| Formula | Space group | System | Functional | Remark | Result |
|---|---|---|---|---|---|
| monoclinic La4PdPS2 | No. 10 | - | DFT (LDA) | - | density of states within about 0.2 eV of the Fermi level 0.612 states/eV per atom |
| NpAsTe | P4/nmm | +1% uniaxial strain along [001] | DFT-PBEsol | - | density of states within about 0.2 eV of the Fermi level 2.598 states/eV per atom; spin polarisation near the Fermi level 92.51 %; largest spin moment on one atom 3.412 μB; energy relative to the unstrained cell 0.384 meV/atom; uniaxial stress, positive in tension 0.689 GPa |
| tetragonal Cu3VS4 | No. 121 | - | PET-OMAD-S (machine-learned potential) | - | bulk modulus 94 GPa |
| tetragonal Fe3Au2 | No. 123 | in the unit cell of Fe3Ni2 | DFT-PBEsol | - | net magnetic moment 1.1 μB/atom |
| rhombohedral Cr3MnSe8 | No. 166 | ε_biax = -3% in the (0001) plane | DFT-HSE06 | - | theoretical band gap 0.0 eV |
| DyInSe2 | R-3m | - | SevenNet-0 (machine-learned potential) | - | bulk modulus 39 GPa |
| LaCuGe | P-6m2 | on the lattice of UCuGe | optPBE-vdW | - | theoretical band gap 0.0 eV |
| ScTi5N6 | C2/m | at 2 GPa | DFT-r2SCAN | - | volume 10 Å³/atom |
| orthorhombic ScMoN2 | No. 25 | - | PET-MAD-S 1.6 (machine-learned potential) | without LO-TO splitting | highest zone-center phonon frequency 569 cm-1 |
| orthorhombic ScPt2Ge | No. 63 | - | DFT-HSE06 | - | volume 17 Å³/atom |
| orthorhombic LuFeGe2 | No. 63 | - | DFT-r2SCAN | - | density of states within about 0.2 eV of the Fermi level 0.763 states/eV per atom |
| tetragonal ordered Mg0.5Zn0.5Se | No. 122 | - | MS1 | - | mean electron effective mass 0.18 m_e |
| monoclinic Hf3Nb4N7 | No. 12 | - | MACE-MPA-0 (machine-learned potential) | - | volume 11 Å³/atom |
| rhombohedral Sc2STe2 | No. 166 | ε_biax = -0.8% in the (0001) plane | MGGAC | - | theoretical band gap 0.2 eV |
| tetragonal Ba2IrO4 | No. 139 | in the unit cell of Sr2IrO4 | DFT-r2SCAN | - | bulk modulus 212 GPa |
| tetragonal VCrPt6 | No. 123 | ε_biax = +1.5% in the (001) plane | DFT-r2SCAN | - | density of states within about 0.2 eV of the Fermi level 0.983 states/eV per atom; spin polarisation near the Fermi level 45.80 %; largest spin moment on one atom 3.407 μB; mean in-plane stress, positive in tension 4.544 GPa |